Computed values

Compound & Symmetry & Method & Result \\
\hline
NbTlRb2Cl6 & I4/m, #87 & r2SCAN+rVV10 shifted to the HSE06 gap & RI at 589 nm (polarization ⊥ c) 1.84; refractive index at 589 nm for light polarized along c 1.79 \\
BaLiSbS3 & Pbam, #55 & r2SCAN+rVV10 & hole effective mass along the b axis 1.2 m₀; hole eff. mass (a direction) 1.4 m₀; c-axis hole effective mass 9.2 m₀ \\
In3RuLa3Ge2 & P-62m, #189 & r2SCAN meta-GGA & real part of the relative permittivity at 633 nm 12; Im(ε) at 633 nm 22 \\
TaYC2 & Pnma, #62 & r2SCAN meta-GGA & real part of the relative permittivity at 633 nm 7.4; Im(ε) at 633 nm 16 \\